Relaxed structures from a DFT study of In on Ga's site at the P core of the Lomer edge dislocation in GaP (F-43m)

They can include metastable forms and reference structures, such as a clean host or a free molecule. Learned potentials proposed many of the starting structures, and made any amorphous part.

The defect in the dipole's cell (Ga279InP280), relaxed in r2SCAN:
560
Lattice="19.1433 -19.3605 -1.9294 19.1434 19.3605 1.9258 0 0 15.4207" pbc="T T T"
Ga 19.179 -17.298 0.001
P 21.191 -15.918 -0.001
P 17.389 -15.846 0.007
Ga 19.659 -11.767 -0.001
Ga 23.493 -11.807 -0.002
Ga 15.909 -11.667 0
Ga 12.145 -11.504 -0.001
P 25.492 -10.46 -0.002
P 21.596 -10.387 -0.002
P 10.206 -10.252 -0.001
P 14.077 -10.259 -0.001
P 17.821 -10.335 -0.001
Ga 8.294 -6.413 -0.001
Ga 12.119 -6.413 -0.001
Ga 15.871 -6.309 -0.002
Ga 19.592 -6.221 -0.002
Ga 23.45 -6.209 -0.003
Ga 27.376 -6.134 -0.003
Ga 31.32 -6.135 -0.003
P 10.206 -5.159 -0.001
P 6.458 -5.023 -0.001
P 13.955 -5.024 -0.001
P 17.657 -4.84 -0.002
P 21.469 -4.828 -0.002
P 25.355 -4.772 -0.003
P 33.343 -4.776 -0.003
P 29.347 -4.665 -0.003
Ga 8.999 -1.19 -0.001
Ga 11.419 -1.191 -0.001
Ga 5.333 -0.791 0
Ga 15.089 -0.792 -0.001
Ga 1.49 -0.715 0
Ga 18.944 -0.715 -0.002
Ga 22.829 -0.669 -0.002
Ga 35.918 -0.669 -0.003
Ga 26.784 -0.57 -0.003
In 31.988 -0.601 0.002
P 18.787 -18.647 1.926
Ga 21.399 -14.552 1.927
Ga 17.593 -14.494 1.934
P 23.408 -13.203 1.926
P 19.551 -13.132 1.929
P 15.837 -12.992 1.927
Ga 10.206 -8.961 1.927
Ga 14.068 -8.965 1.926
Ga 17.824 -8.995 1.926
Ga 21.599 -8.997 1.926
Ga 25.483 -9.03 1.925
P 8.271 -7.702 1.927
P 12.141 -7.702 1.926
P 15.947 -7.624 1.926
P 19.69 -7.59 1.926
P 23.531 -7.614 1.925
P 27.415 -7.57 1.926
Ga 10.207 -3.88 1.927
Ga 6.577 -3.715 1.927
Ga 13.838 -3.716 1.926
Ga 17.465 -3.483 1.926
Ga 21.285 -3.453 1.925
Ga 25.222 -3.373 1.925
Ga 33.483 -3.408 1.95
Ga 29.33 -3.258 1.946
P 8.451 -2.427 1.926
P 11.964 -2.429 1.927
P 4.918 -2.128 1.927
P 15.496 -2.129 1.926
P 19.284 -2.065 1.926
P 23.144 -2.033 1.925
P 35.552 -2.034 1.923
P 27.152 -1.929 1.926
Ga 7.862 1.831 1.927
Ga 12.556 1.829 1.926
Ga 3.891 2.013 1.929
Ga 16.529 2.011 1.926
Ga 20.386 2.058 1.926
Ga 24.171 2.121 1.926
Ga 34.56 2.154 1.946
Ga 27.685 2.597 1.938
Ga 30.987 2.597 1.928
P 10.208 2.982 1.927
P 5.993 3.329 1.927
P 14.425 3.327 1.927
P 18.373 3.439 1.926
P 22.189 3.492 1.926
P 25.742 3.785 1.931
P 32.943 3.775 1.925
P 29.338 4.141 1.936
Ga 8.268 7.411 1.927
Ga 12.146 7.41 1.927
Ga 16.065 7.551 1.926
Ga 19.902 7.586 1.926
Ga 23.647 7.694 1.926
Ga 27.409 7.859 1.926
P 10.207 8.877 1.927
P 14.066 8.898 1.926
P 17.965 8.968 1.926
P 21.735 9.026 1.926
P 25.477 9.103 1.926
Ga 16.108 13.147 1.926
Ga 19.964 13.139 1.926
Ga 23.685 13.052 1.925
P 18.087 14.532 1.926
P 21.899 14.521 1.926
P 31.524 -2.021 2.039
P 30.47 1.296 3.848
Ga 19.168 -17.301 3.854
P 17.366 -15.865 3.854
P 21.183 -15.921 3.853
Ga 19.659 -11.767 3.856
Ga 23.492 -11.807 3.853
Ga 15.908 -11.667 3.855
Ga 12.146 -11.501 3.856
P 25.491 -10.461 3.853
P 21.595 -10.386 3.854
P 10.206 -10.25 3.856
P 14.078 -10.257 3.855
P 17.821 -10.335 3.854
Ga 8.294 -6.412 3.854
Ga 12.119 -6.412 3.854
Ga 15.871 -6.308 3.854
Ga 19.592 -6.221 3.853
Ga 23.449 -6.209 3.853
Ga 27.371 -6.141 3.859
Ga 31.322 -6.142 3.857
P 10.207 -5.159 3.854
P 6.458 -5.022 3.855
P 13.955 -5.023 3.854
P 17.657 -4.84 3.853
P 21.469 -4.828 3.853
P 25.355 -4.773 3.853
P 33.356 -4.8 3.871
P 29.34 -4.682 3.868
Ga 8.997 -1.189 3.854
Ga 11.418 -1.19 3.854
Ga 5.324 -0.791 3.855
Ga 15.089 -0.792 3.854
Ga 1.469 -0.714 3.855
Ga 18.945 -0.715 3.853
Ga 22.83 -0.67 3.853
Ga 35.869 -0.67 3.851
Ga 26.782 -0.575 3.853
Ga 31.911 -0.582 3.884
P 7.425 0.514 3.854
P 12.989 0.514 3.854
P 3.519 0.665 3.855
P 16.895 0.664 3.853
P 20.77 0.712 3.853
P 24.656 0.786 3.853
P 34.045 0.788 3.851
P 28.228 1.298 3.852
Ga 10.208 4.447 3.855
Ga 6.152 4.712 3.855
Ga 14.264 4.71 3.854
Ga 18.161 4.805 3.854
Ga 21.973 4.853 3.854
Ga 25.652 5.103 3.859
Ga 33.04 5.098 3.853
Ga 29.344 5.383 3.862
P 8.248 5.966 3.855
P 12.167 5.965 3.854
P 16.152 6.155 3.854
P 20.014 6.219 3.854
P 23.715 6.372 3.856
P 27.41 6.582 3.858
P 31.283 6.578 3.855
Ga 10.206 10.32 3.855
Ga 14.074 10.329 3.854
Ga 17.961 10.358 3.853
Ga 21.733 10.365 3.853
Ga 25.488 10.396 3.853
P 16.028 11.742 3.854
P 23.608 11.737 3.853
P 12.14 11.789 3.854
P 19.866 11.77 3.854
Ga 18.271 15.907 3.854
Ga 22.093 15.877 3.854
P 20.274 17.296 3.852
P 18.786 -18.648 5.781
Ga 21.395 -14.554 5.78
Ga 17.583 -14.505 5.781
P 23.405 -13.205 5.78
P 19.544 -13.138 5.781
P 15.836 -12.993 5.781
Ga 10.207 -8.959 5.782
Ga 14.068 -8.963 5.782
Ga 17.823 -8.995 5.781
Ga 21.599 -8.996 5.781
Ga 25.481 -9.033 5.782
P 8.271 -7.701 5.782
P 12.141 -7.701 5.782
P 15.948 -7.622 5.782
P 19.69 -7.59 5.781
P 23.531 -7.614 5.78
P 27.413 -7.576 5.784
Ga 10.207 -3.88 5.782
Ga 6.576 -3.715 5.782
Ga 13.837 -3.715 5.782
Ga 17.464 -3.483 5.781
Ga 21.285 -3.453 5.781
Ga 25.222 -3.375 5.78
Ga 33.48 -3.379 5.784
Ga 29.346 -3.233 5.784
P 8.45 -2.427 5.782
P 11.963 -2.428 5.782
P 4.917 -2.128 5.783
P 15.496 -2.128 5.781
P 19.285 -2.066 5.781
P 23.144 -2.034 5.781
P 35.556 -2.034 5.779
P 27.151 -1.929 5.78
P 31.548 -1.935 5.799
Ga 7.858 1.83 5.782
Ga 12.556 1.829 5.782
Ga 3.885 2.011 5.783
Ga 16.53 2.01 5.781
Ga 20.389 2.057 5.781
Ga 24.175 2.119 5.781
Ga 34.527 2.121 5.779
Ga 27.7 2.577 5.781
Ga 31 2.577 5.778
P 10.207 2.981 5.782
P 5.989 3.328 5.782
P 14.425 3.327 5.781
P 18.374 3.438 5.781
P 22.193 3.491 5.781
P 25.756 3.773 5.781
P 32.943 3.773 5.779
P 29.35 4.123 5.781
Ga 8.268 7.41 5.782
Ga 12.146 7.409 5.782
Ga 16.066 7.55 5.782
Ga 19.902 7.586 5.781
Ga 23.646 7.695 5.783
Ga 27.408 7.863 5.784
P 10.207 8.876 5.782
P 14.066 8.897 5.782
P 17.965 8.967 5.781
P 21.734 9.026 5.782
P 25.476 9.106 5.783
Ga 16.117 13.134 5.79
Ga 19.966 13.138 5.781
Ga 23.685 13.053 5.78
P 18.089 14.531 5.782
P 21.899 14.521 5.781
Ga 19.168 -17.301 7.709
P 17.366 -15.865 7.708
P 21.183 -15.921 7.708
Ga 19.659 -11.767 7.706
Ga 23.491 -11.809 7.707
Ga 15.907 -11.667 7.708
Ga 12.146 -11.501 7.707
P 25.489 -10.465 7.707
P 21.595 -10.387 7.707
P 10.206 -10.251 7.708
P 14.078 -10.257 7.708
P 17.82 -10.335 7.708
Ga 8.294 -6.412 7.71
Ga 12.119 -6.412 7.71
Ga 15.871 -6.308 7.709
Ga 19.592 -6.221 7.708
Ga 23.45 -6.21 7.708
Ga 27.375 -6.135 7.708
Ga 31.323 -6.135 7.708
P 10.206 -5.159 7.71
P 6.458 -5.022 7.71
P 13.955 -5.023 7.71
P 17.658 -4.84 7.709
P 21.469 -4.828 7.708
P 25.355 -4.773 7.708
P 33.348 -4.78 7.708
P 29.348 -4.667 7.708
Ga 8.996 -1.189 7.709
Ga 11.418 -1.19 7.71
Ga 5.324 -0.791 7.71
Ga 15.09 -0.792 7.709
Ga 1.467 -0.715 7.71
Ga 18.946 -0.715 7.709
Ga 22.831 -0.671 7.708
Ga 35.869 -0.671 7.707
Ga 26.782 -0.576 7.708
Ga 31.92 -0.575 7.708
P 7.425 0.514 7.71
P 12.989 0.513 7.709
P 3.518 0.665 7.71
P 16.895 0.664 7.708
P 20.771 0.712 7.708
P 24.657 0.785 7.708
P 34.045 0.787 7.707
P 28.23 1.295 7.708
P 30.471 1.296 7.707
Ga 10.207 4.446 7.709
Ga 6.15 4.711 7.71
Ga 14.264 4.709 7.709
Ga 18.163 4.804 7.709
Ga 21.976 4.851 7.708
Ga 25.658 5.096 7.708
Ga 33.041 5.095 7.707
Ga 29.35 5.37 7.708
P 8.246 5.965 7.709
P 12.167 5.964 7.709
P 16.153 6.153 7.709
P 20.016 6.217 7.708
P 23.72 6.367 7.708
P 27.416 6.575 7.708
P 31.283 6.575 7.707
Ga 10.205 10.317 7.711
Ga 14.075 10.325 7.711
Ga 17.964 10.353 7.711
Ga 21.733 10.366 7.708
Ga 25.487 10.4 7.708
P 16.032 11.734 7.715
P 23.607 11.739 7.708
P 12.14 11.784 7.713
P 19.866 11.769 7.709
Ga 18.272 15.907 7.709
Ga 22.092 15.878 7.709
P 20.272 17.296 7.708
P 18.787 -18.647 9.637
Ga 21.399 -14.552 9.635
Ga 17.593 -14.494 9.628
P 23.407 -13.203 9.635
P 19.55 -13.132 9.632
P 15.836 -12.992 9.635
Ga 10.206 -8.961 9.637
Ga 14.068 -8.965 9.637
Ga 17.823 -8.996 9.636
Ga 21.598 -8.998 9.635
Ga 25.48 -9.033 9.633
P 8.272 -7.703 9.637
P 12.141 -7.702 9.637
P 15.947 -7.624 9.637
P 19.69 -7.59 9.636
P 23.531 -7.615 9.635
P 27.413 -7.576 9.631
Ga 10.207 -3.88 9.637
Ga 6.576 -3.715 9.638
Ga 13.837 -3.715 9.637
Ga 17.465 -3.483 9.636
Ga 21.285 -3.453 9.636
Ga 25.223 -3.375 9.636
Ga 33.48 -3.379 9.632
Ga 29.346 -3.232 9.632
P 8.45 -2.427 9.637
P 11.963 -2.428 9.637
P 4.917 -2.128 9.638
P 15.496 -2.128 9.636
P 19.285 -2.065 9.636
P 23.144 -2.034 9.636
P 35.556 -2.034 9.635
P 27.152 -1.929 9.635
P 31.548 -1.936 9.617
Ga 7.858 1.83 9.637
Ga 12.556 1.829 9.637
Ga 3.885 2.011 9.638
Ga 16.53 2.01 9.636
Ga 20.389 2.057 9.636
Ga 24.175 2.119 9.636
Ga 34.527 2.121 9.635
Ga 27.7 2.577 9.634
Ga 31 2.577 9.637
P 10.207 2.981 9.637
P 5.989 3.328 9.637
P 14.426 3.327 9.637
P 18.375 3.438 9.636
P 22.193 3.491 9.636
P 25.756 3.773 9.635
P 32.943 3.773 9.635
P 29.35 4.123 9.634
Ga 8.267 7.409 9.637
Ga 12.146 7.407 9.637
Ga 16.067 7.548 9.636
Ga 19.905 7.583 9.636
Ga 23.647 7.694 9.633
Ga 27.408 7.862 9.632
P 10.206 8.873 9.637
P 14.067 8.894 9.637
P 17.968 8.962 9.636
P 21.735 9.025 9.635
P 25.477 9.105 9.634
Ga 16.111 13.144 9.637
Ga 19.965 13.138 9.636
Ga 23.685 13.053 9.636
P 18.088 14.531 9.637
P 21.898 14.521 9.636
P 33.356 -4.8 11.545
P 29.339 -4.683 11.548
Ga 31.911 -0.582 11.532
Ga 19.179 -17.298 11.561
P 21.191 -15.918 11.563
P 17.388 -15.847 11.555
Ga 19.659 -11.768 11.562
Ga 23.493 -11.807 11.563
Ga 15.908 -11.667 11.563
Ga 12.145 -11.504 11.564
P 25.491 -10.461 11.563
P 21.595 -10.387 11.563
P 10.206 -10.252 11.564
P 14.077 -10.259 11.564
P 17.821 -10.335 11.564
Ga 8.294 -6.413 11.565
Ga 12.119 -6.413 11.565
Ga 15.871 -6.309 11.564
Ga 19.592 -6.221 11.563
Ga 23.449 -6.21 11.563
Ga 27.372 -6.141 11.556
Ga 31.322 -6.141 11.558
P 10.206 -5.159 11.565
P 6.459 -5.023 11.565
P 13.955 -5.024 11.564
P 17.657 -4.84 11.564
P 21.469 -4.828 11.563
P 25.354 -4.774 11.563
Ga 8.996 -1.189 11.565
Ga 11.418 -1.19 11.565
Ga 5.324 -0.791 11.566
Ga 15.089 -0.791 11.564
Ga 1.469 -0.714 11.566
Ga 18.945 -0.715 11.564
Ga 22.83 -0.67 11.564
Ga 35.869 -0.67 11.563
Ga 26.782 -0.575 11.563
P 7.425 0.514 11.565
P 12.989 0.514 11.565
P 3.519 0.666 11.566
P 16.895 0.665 11.564
P 20.77 0.712 11.564
P 24.656 0.786 11.564
P 34.045 0.788 11.563
P 28.227 1.298 11.563
P 30.469 1.296 11.565
Ga 10.207 4.446 11.564
Ga 6.152 4.712 11.565
Ga 14.264 4.709 11.565
Ga 18.162 4.804 11.564
Ga 21.974 4.852 11.564
Ga 25.652 5.102 11.557
Ga 33.04 5.097 11.562
Ga 29.345 5.382 11.554
P 8.248 5.965 11.565
P 12.167 5.964 11.565
P 16.152 6.154 11.565
P 20.015 6.218 11.564
P 23.715 6.371 11.561
P 27.41 6.582 11.558
P 31.283 6.578 11.56
Ga 10.205 10.317 11.563
Ga 14.075 10.325 11.563
Ga 17.965 10.353 11.562
Ga 21.734 10.364 11.563
Ga 25.488 10.396 11.563
P 16.032 11.733 11.559
P 23.609 11.737 11.563
P 12.14 11.784 11.561
P 19.867 11.768 11.564
Ga 18.272 15.907 11.564
Ga 22.092 15.878 11.564
P 20.272 17.296 11.564
P 31.525 -2.019 13.38
P 18.819 -18.644 13.492
Ga 21.4 -14.552 13.491
Ga 17.591 -14.496 13.491
P 23.408 -13.202 13.491
P 19.55 -13.133 13.491
P 15.837 -12.991 13.492
Ga 10.206 -8.962 13.492
Ga 14.068 -8.966 13.492
Ga 17.824 -8.996 13.492
Ga 21.599 -8.997 13.491
Ga 25.483 -9.03 13.49
P 8.271 -7.703 13.493
P 12.141 -7.703 13.492
P 15.947 -7.624 13.492
P 19.69 -7.59 13.491
P 23.531 -7.614 13.491
P 27.415 -7.57 13.489
Ga 10.207 -3.88 13.492
Ga 6.577 -3.715 13.492
Ga 13.838 -3.716 13.492
Ga 17.464 -3.483 13.491
Ga 21.285 -3.453 13.491
Ga 25.222 -3.373 13.491
Ga 33.483 -3.407 13.466
Ga 29.333 -3.257 13.468
P 8.451 -2.427 13.492
P 11.963 -2.429 13.492
P 4.918 -2.128 13.493
P 15.496 -2.129 13.492
P 19.284 -2.065 13.491
P 23.143 -2.033 13.491
P 35.553 -2.034 13.491
P 27.152 -1.929 13.489
Ga 7.862 1.831 13.492
Ga 12.556 1.829 13.492
Ga 3.891 2.013 13.492
Ga 16.529 2.01 13.492
Ga 20.387 2.058 13.491
Ga 24.171 2.12 13.491
Ga 34.559 2.154 13.467
Ga 27.685 2.596 13.477
Ga 30.988 2.596 13.486
P 10.208 2.981 13.492
P 5.993 3.329 13.492
P 14.425 3.327 13.492
P 18.373 3.438 13.492
P 22.19 3.492 13.492
P 25.743 3.785 13.485
P 32.943 3.775 13.489
P 29.339 4.14 13.479
Ga 8.268 7.41 13.492
Ga 12.146 7.409 13.492
Ga 16.066 7.55 13.492
Ga 19.902 7.586 13.492
Ga 23.647 7.694 13.49
Ga 27.409 7.859 13.49
P 10.207 8.876 13.492
P 14.066 8.897 13.492
P 17.965 8.967 13.492
P 21.735 9.025 13.491
P 25.477 9.103 13.491
Ga 16.118 13.134 13.483
Ga 19.966 13.138 13.491
Ga 23.686 13.052 13.491
P 18.089 14.53 13.491
P 21.9 14.52 13.491
P 7.431 0.515 15.42
P 12.989 0.514 15.419
P 3.532 0.667 15.421
P 16.895 0.665 15.419
P 20.768 0.712 15.419
P 24.653 0.787 15.419
P 34.173 0.862 15.418
P 28.186 1.334 15.418
P 30.404 1.361 15.418
Ga 10.208 4.447 15.42
Ga 6.153 4.712 15.42
Ga 14.264 4.71 15.42
Ga 18.161 4.805 15.419
Ga 21.973 4.853 15.419
Ga 25.654 5.1 15.418
Ga 33.044 5.097 15.418
Ga 29.347 5.373 15.418
P 8.248 5.966 15.42
P 12.167 5.965 15.42
P 16.151 6.155 15.42
P 20.014 6.219 15.419
P 23.716 6.37 15.419
P 27.414 6.577 15.418
P 31.283 6.574 15.418
Ga 10.206 10.32 15.419
Ga 14.074 10.329 15.419
Ga 17.961 10.358 15.42
Ga 21.733 10.365 15.419
Ga 25.488 10.396 15.419
P 16.028 11.742 15.419
P 23.609 11.737 15.418
P 12.14 11.789 15.419
P 19.866 11.769 15.419
Ga 18.271 15.907 15.419
Ga 22.093 15.877 15.418
P 20.274 17.296 15.42
